First-principles data

| Crystal | Space group | System | Functional | Remark | Result |
|---|---|---|---|---|---|
| La-Mn-Ir compound La2MnIr3 | No. 166 | neutral lanthanum on the manganese site, 24-atom simulation cell | DFT (PBEsol) | - | density of states within about 0.4 eV of the Fermi level 0.658 states/eV per atom; spin polarisation near the Fermi level -2.14 %; net spin moment of the cell 7.954 μB; largest spin moment on one atom 2.679 μB |
| Hf6MnAs2 (hafnium manganese arsenide) | No. 157 | - | hybrid DFT (HSE06) | - | density of states within about 0.4 eV of the Fermi level 0.432 states/eV per atom; spin polarisation near the Fermi level -5.77 %; largest spin moment on one atom 2.936 μB |
| TaW3S4Se4 | Cm | Cl substituting for Se (site 4 of 4), 1 in 8 | vdW-DF-C09 | - | density of states within about 0.4 eV of the Fermi level 0.180 states/eV per atom |
| Co3AsO8 | R-3m | - | DFT (PBEsol) | - | density of states within about 0.4 eV of the Fermi level 0.696 states/eV per atom; spin polarisation near the Fermi level -60.74 %; largest spin moment on one atom 0.504 μB |
| MgLa3O | Pm-3m | - | hybrid DFT (HSE06) | - | density of states within about 0.4 eV of the Fermi level 0.702 states/eV per atom |
| LaPd4B (lanthanum palladium boride) | No. 191 | neutral palladium vacancy (6-fold site), 36-atom simulation cell | OFR2 | - | density of states within about 0.4 eV of the Fermi level 0.397 states/eV per atom |
| CaPt3PdB (calcium platinum palladium boride) | No. 191 | neutral platinum on the palladium site, 36-atom simulation cell | DFT (r2SCAN) | - | density of states within about 0.4 eV of the Fermi level 0.415 states/eV per atom |
| rutile VO2 | P42/mnm | - | rMGGAC | doubtful: the run may have ended in a false, metastable or unconverged electronic or spin state | density of states within about 0.4 eV of the Fermi level 0.511 states/eV per atom; spin polarisation near the Fermi level 99.92 %; largest spin moment on one atom 1.089 μB |
| Ba-Pt-Pd-In compound BaPtPdIn2 | No. 129 | neutral native barium interstitial, 30-atom simulation cell | SOGGA | - | density of states within about 0.4 eV of the Fermi level 0.527 states/eV per atom |
| Ca5Pd2 | P-1 | Zr substituting for Ca (4-fold site), 1 in 20 | DFT (PBEsol) | - | density of states within about 0.4 eV of the Fermi level 0.704 states/eV per atom |
| BiSb3Te6 | C2 | - | DFT (PBEsol) | - | density of states within about 0.4 eV of the Fermi level 0.583 states/eV per atom |
| Ca-Ag compound CaAg | No. 221 | - | r²SCAN+SOC | - | density of states within about 0.4 eV of the Fermi level 0.646 states/eV per atom |